We ran r²SCAN on BaAu3Ge (P4/nmm, tetragonal) and found that its theoretical band gap is 0.00 eV.

When Rh5Ir (Amm2) is calculated with r²SCAN, the mean Bader charge (Rh) is 0.03 e and the mean Bader charge (Ir) is -0.13 e.